DFT results

According to HSE06 ΔSCF on r2SCAN geometries, a metal with a share of the trapped electrons at interstitial H (charge -1; with two electrons trapped on metals) in amorphous InGaZnO_x (In/Ga/Zn molar ratio 4/2/3) (remark: not checked against measurements; a learned potential made the glass; most sites may ionize in a larger cell; some sites include a lasting rearrangement of the glass; most sites are probably less stable than at charge +1) has a scatter (1σ) of the core-level In 3d binding-energy shift (over 30 sites where that is In) of 0.32 eV. At the r2SCAN ΔSCF level, the metal atom (of those within 4 Å) whose 1s level changes most at an O vacancy (charge +2) in amorphous InGaZnO_x (In/Ga/Zn molar ratio 1/1/2) (remark: not checked against measurements; a learned potential made the glass; most sites include a lasting rearrangement of the glass) shows a scatter (1σ) of the core-level In 3d binding-energy shift (over 7 sites where that is In) of 0.44 eV.